| Compound | Symmetry | Functional | Result |
|---|---|---|---|
| C14 NbFe2 | - | AM05 | spin moment per Nb atom 0.09 Bohr magnetons; spin moment per Fe atom 0.73 Bohr magnetons |
| C15 NbCr2 | Fd-3m | LDA | spin moment per Nb atom 0.00 Bohr magnetons; spin moment per Cr atom 0.00 Bohr magnetons |
| lacunar spinel GaNb4S8 | - | BLYP | spin moment per Nb atom 0.00 Bohr magnetons |
| NbFeSb half-Heusler | - | LAK | spin moment per Nb atom 0.00 Bohr magnetons; spin moment per Fe atom 0.00 Bohr magnetons |
| NbCo3 | P6_3mc, no. 186 | PBE | spin moment per Nb atom 0.26 Bohr magnetons; spin moment per Co atom 1.43 Bohr magnetons |